Q: What does vdW-DF give for Co2Pd3Si10 [I4/mmm] (-1.6% biaxial strain in the (001) plane)?
A: The density of states within about 0.4 eV of the Fermi energy is 0.344 states/eV per atom, the E_strain is 1.886 meV per atom and the mean in-plane stress (negative in compression) is -1.395 GPa.

Q: What does TPSS give for GeSi6 [R3m]?
A: The m_e* is 0.26 m_0.

Task: estimate the CHGNet 0.3.0 (machine-learned potential) result for ordered SnSe0.8Te0.2 [C2/m] (at 0.5 GPa).
Answer: mean atomic volume 28.4 A^3/atom

Q: What does PET-OMAD-S (machine-learned potential) give for MoNbS4 [P-6m2] (remark: doubtful: it includes the strain energy of another functional's geometry)?
A: The formation energy is -1.04 eV/atom.